Calculated properties

Compound	System	Theory	Remark	Result
pair of neutral Pd and Ta atoms in vacuum	ΔE = E_pair − ΣE_atom, lowest electronic state identified	scalar-relativistic r2SCAN	not checked against measurements; lacks spin-orbit coupling, which matters here	V(r = 1.1 Å) 139.6 eV; V(r = 1.2 Å) 85.29 eV; V(r = 1.3 Å) 51.36 eV; V(r = 1.4 Å) 30.16 eV; V(r = 1.5 Å) 16.91 eV; V(r = 1.6 Å) 8.670 eV
pair of neutral He and Lu atoms in vacuum	ΔE = E_pair − ΣE_atom, lowest electronic state identified	scalar-relativistic r2SCAN	not checked against measurements	V(r = 2.4 Å) 0.275 eV; V(r = 2.6 Å) 0.197 eV; V(r = 2.8 Å) 0.140 eV; V(r = 3 Å) 0.098 eV; V(r = 3.25 Å) 0.062 eV
pair of neutral N and Cl atoms in vacuum	ΔE = E_pair − ΣE_atom, lowest electronic state identified	scalar-relativistic LDA	not checked against measurements	V(r = 0.35 Å) 814.5 eV; V(r = 0.4 Å) 580.3 eV; V(r = 0.45 Å) 428.0 eV; V(r = 0.5 Å) 325.8 eV; V(r = 0.6 Å) 201.7 eV; V(r = 0.7 Å) 119.4 eV
pair of neutral Cd and Hg atoms in vacuum	ΔE = E_pair − ΣE_atom, lowest electronic state identified	scalar-relativistic MP2	not checked against measurements	V(r = 0.9 Å) 506.6 eV; V(r = 1 Å) 325.1 eV; V(r = 1.1 Å) 211.8 eV; V(r = 1.2 Å) 140.1 eV; V(r = 1.3 Å) 93.40 eV; V(r = 1.4 Å) 61.77 eV
pair of neutral Y and Ba atoms in vacuum	ΔE = E_pair − ΣE_atom, lowest electronic state identified	scalar-relativistic MP2	not checked against measurements	V(r = 2.8 Å) 0.547 eV
pair of neutral Mg and Cu atoms in vacuum	ΔE = E_pair − ΣE_atom, lowest electronic state identified	scalar-relativistic r2SCAN	not checked against measurements	V(r = 0.45 Å) 937.0 eV; V(r = 0.5 Å) 688.0 eV; V(r = 0.6 Å) 395.2 eV; V(r = 0.7 Å) 240.3 eV; V(r = 0.8 Å) 145.9 eV; V(r = 0.9 Å) 87.51 eV
pair of neutral Li and W atoms in vacuum	ΔE = E_pair − ΣE_atom, lowest electronic state identified	scalar-relativistic r2SCAN	not checked against measurements; lacks spin-orbit coupling, which matters here	V(r = 1.3 Å) 8.788 eV; V(r = 1.4 Å) 6.360 eV; V(r = 1.5 Å) 4.819 eV; V(r = 1.6 Å) 3.218 eV; V(r = 1.8 Å) 1.114 eV; V(r = 2 Å) -0.086 eV
pair of neutral H and Xe atoms in vacuum	ΔE = E_pair − ΣE_atom, lowest electronic state identified	scalar-relativistic r2SCAN	not checked against measurements	V(r = 2 Å) 0.474 eV; V(r = 2.2 Å) 0.225 eV; V(r = 2.4 Å) 0.099 eV; V(r = 2.6 Å) 0.037 eV; V(r = 2.8 Å) 0.007 eV
neutral Ag atom interacting with a second neutral Ag atom in vacuum	ΔE = E_pair − ΣE_atom, lowest electronic state identified	scalar-relativistic PBE0	not checked against measurements	V(r = 0.8 Å) 601.4 eV; V(r = 0.9 Å) 373.4 eV; V(r = 1 Å) 241.2 eV; V(r = 1.1 Å) 157.5 eV; V(r = 1.2 Å) 103.4 eV; V(r = 1.3 Å) 67.94 eV
pair of neutral Mo and Tl atoms in vacuum	ΔE = E_pair − ΣE_atom, lowest electronic state identified	scalar-relativistic LDA	not checked against measurements	V(r = 0.4 Å) 7749.6 eV; V(r = 0.45 Å) 5406.4 eV; V(r = 0.5 Å) 3865.5 eV; V(r = 0.6 Å) 2127.3 eV; V(r = 0.7 Å) 1239.6 eV; V(r = 0.8 Å) 735.3 eV
pair of neutral Br and Nb atoms in vacuum	ΔE = E_pair − ΣE_atom, lowest electronic state identified	scalar-relativistic Hartree-Fock	not checked against measurements	V(r = 2.2 Å) -1.933 eV
pair of neutral O and Hg atoms in vacuum	ΔE = E_pair − ΣE_atom, lowest electronic state identified	scalar-relativistic r2SCAN	not checked against measurements	V(r = 0.2 Å) 10009.8 eV; V(r = 0.25 Å) 6206.8 eV; V(r = 0.3 Å) 4013.8 eV; V(r = 0.35 Å) 2694.0 eV; V(r = 0.4 Å) 1880.4 eV; V(r = 0.45 Å) 1352.1 eV
an isolated pair of neutral Mo atoms	lowest electronic state found, relative to the separate atoms	scalar-relativistic r2SCAN	not checked against measurements	V(r = 0.3 Å) 10531.0 eV; V(r = 0.35 Å) 7160.9 eV; V(r = 0.4 Å) 5082.5 eV; V(r = 0.45 Å) 3563.2 eV; V(r = 0.5 Å) 2564.8 eV; V(r = 0.6 Å) 1442.5 eV
pair of neutral Rb and Cs atoms in vacuum	ΔE = E_pair − ΣE_atom, lowest electronic state identified	scalar-relativistic r2SCAN	not checked against measurements	V(r = 0.8 Å) 617.3 eV; V(r = 0.9 Å) 398.6 eV; V(r = 1 Å) 270.5 eV; V(r = 1.1 Å) 189.7 eV; V(r = 1.2 Å) 135.3 eV; V(r = 1.3 Å) 97.42 eV
pair of neutral C and Ni atoms in vacuum	ΔE = E_pair − ΣE_atom, lowest electronic state identified	scalar-relativistic ωB97M-V	not checked against measurements	V(r = 0.1 Å) 11828.6 eV; V(r = 0.125 Å) 8222.5 eV; V(r = 0.15 Å) 5966.5 eV; V(r = 0.2 Å) 3390.8 eV; V(r = 0.25 Å) 2082.2 eV; V(r = 0.3 Å) 1366.4 eV
pair of neutral O and As atoms in vacuum	ΔE = E_pair − ΣE_atom, lowest electronic state identified	scalar-relativistic LDA	not checked against measurements	V(r = 1 Å) 30.87 eV; V(r = 1.1 Å) 13.60 eV; V(r = 1.2 Å) 3.601 eV; V(r = 1.3 Å) -1.985 eV; V(r = 1.4 Å) -4.917 eV
pair of neutral Cl and Sn atoms in vacuum	ΔE = E_pair − ΣE_atom, lowest electronic state identified	scalar-relativistic PBE0	not checked against measurements	V(r = 0.6 Å) 911.9 eV; V(r = 0.7 Å) 542.0 eV; V(r = 0.8 Å) 328.1 eV; V(r = 0.9 Å) 207.1 eV; V(r = 1 Å) 135.8 eV; V(r = 1.1 Å) 90.96 eV
pair of neutral N and K atoms in vacuum	ΔE = E_pair − ΣE_atom, lowest electronic state identified	scalar-relativistic r2SCAN	not checked against measurements	V(r = 0.35 Å) 893.7 eV; V(r = 0.4 Å) 646.5 eV; V(r = 0.45 Å) 484.6 eV; V(r = 0.5 Å) 372.1 eV; V(r = 0.6 Å) 220.5 eV; V(r = 0.7 Å) 126.3 eV
pair of neutral Zr and Pt atoms in vacuum	ΔE = E_pair − ΣE_atom, lowest electronic state identified	scalar-relativistic LDA	not checked against measurements; lacks spin-orbit coupling, which matters here	V(r = 1.8 Å) -3.159 eV; V(r = 2 Å) -6.396 eV
pair of neutral Rb and Xe atoms in vacuum	ΔE = E_pair − ΣE_atom, lowest electronic state identified	scalar-relativistic LDA	not checked against measurements	V(r = 3.5 Å) 0.006 eV; V(r = 3.75 Å) -0.031 eV; V(r = 4 Å) -0.045 eV
pair of neutral Re and Pt atoms in vacuum	ΔE = E_pair − ΣE_atom, lowest electronic state identified	scalar-relativistic MP2	not checked against measurements; lacks spin-orbit coupling, which matters here	V(r = 1.8 Å) 2.159 eV; V(r = 2 Å) -2.194 eV
pair of neutral P and Sb atoms in vacuum	ΔE = E_pair − ΣE_atom, lowest electronic state identified	scalar-relativistic PBE0	not checked against measurements; the basis may hold a barely bound electron too tightly	V(r = 0.4 Å) 2632.3 eV
pair of neutral He and Mg atoms in vacuum	ΔE = E_pair − ΣE_atom, lowest electronic state identified	scalar-relativistic MP2	not checked against measurements	V(r = 2 Å) 0.737 eV; V(r = 2.2 Å) 0.499 eV; V(r = 2.4 Å) 0.331 eV; V(r = 2.6 Å) 0.215 eV; V(r = 2.8 Å) 0.136 eV; V(r = 3 Å) 0.084 eV
pair of neutral Ti and Sb atoms in vacuum	ΔE = E_pair − ΣE_atom, lowest electronic state identified	scalar-relativistic MP2	not checked against measurements	V(r = 0.7 Å) 611.2 eV; V(r = 0.8 Å) 379.7 eV; V(r = 0.9 Å) 248.7 eV; V(r = 1 Å) 167.1 eV; V(r = 1.1 Å) 112.4 eV; V(r = 1.2 Å) 74.90 eV
pair of neutral Ga and Xe atoms in vacuum	ΔE = E_pair − ΣE_atom, lowest electronic state identified	scalar-relativistic r2SCAN	not checked against measurements	V(r = 2.2 Å) 2.528 eV; V(r = 2.4 Å) 1.246 eV; V(r = 2.6 Å) 0.583 eV; V(r = 2.8 Å) 0.245 eV; V(r = 3 Å) 0.079 eV; V(r = 3.25 Å) -0.009 eV
pair of neutral Tc and Bi atoms in vacuum	ΔE = E_pair − ΣE_atom, lowest electronic state identified	scalar-relativistic LDA	not checked against measurements; lacks spin-orbit coupling, which matters here	V(r = 1.2 Å) 129.1 eV; V(r = 1.3 Å) 84.69 eV; V(r = 1.4 Å) 55.38 eV; V(r = 1.5 Å) 36.05 eV; V(r = 1.6 Å) 22.59 eV; V(r = 1.8 Å) 6.923 eV
pair of neutral Be and Ba atoms in vacuum	ΔE = E_pair − ΣE_atom, lowest electronic state identified	scalar-relativistic ωB97M-V	not checked against measurements	V(r = 1.5 Å) 10.35 eV; V(r = 1.6 Å) 7.686 eV; V(r = 1.8 Å) 4.543 eV; V(r = 2 Å) 2.757 eV; V(r = 2.2 Å) 1.698 eV; V(r = 2.4 Å) 1.144 eV
an isolated pair of neutral Mg and Sb atoms	lowest electronic state found, relative to the separate atoms	scalar-relativistic CCSD(T)	not checked against measurements; less sure, as one determinant describes the pair poorly; the basis may hold a barely bound electron too tightly	V(r = 0.4 Å) 2204.0 eV
pair of neutral Li and Te atoms in vacuum	ΔE = E_pair − ΣE_atom, lowest electronic state identified	scalar-relativistic r2SCAN	not checked against measurements	V(r = 0.1 Å) 10379.8 eV; V(r = 0.125 Å) 7171.3 eV; V(r = 0.15 Å) 5241.1 eV; V(r = 0.2 Å) 3120.8 eV; V(r = 0.25 Å) 1991.5 eV; V(r = 0.3 Å) 1321.2 eV
an isolated pair of neutral Be and Al atoms	lowest electronic state found, relative to the separate atoms	scalar-relativistic Hartree-Fock	not checked against measurements	V(r = 0.6 Å) 108.5 eV; V(r = 0.7 Å) 67.77 eV; V(r = 0.8 Å) 45.02 eV; V(r = 0.9 Å) 31.56 eV; V(r = 1 Å) 22.95 eV; V(r = 1.1 Å) 16.98 eV
pair of neutral Co and Ba atoms in vacuum	ΔE = E_pair − ΣE_atom, lowest electronic state identified	scalar-relativistic LDA	not checked against measurements	V(r = 1.3 Å) 28.32 eV; V(r = 1.4 Å) 15.45 eV; V(r = 1.5 Å) 7.390 eV; V(r = 1.6 Å) 2.433 eV; V(r = 1.8 Å) -2.106 eV; V(r = 2 Å) -3.122 eV
an isolated pair of neutral Y and La atoms	lowest electronic state found, relative to the separate atoms	scalar-relativistic ωB97M-V	not checked against measurements	V(r = 0.8 Å) 623.7 eV; V(r = 0.9 Å) 401.1 eV; V(r = 1 Å) 267.1 eV; V(r = 1.1 Å) 180.8 eV; V(r = 1.2 Å) 122.4 eV; V(r = 1.3 Å) 83.73 eV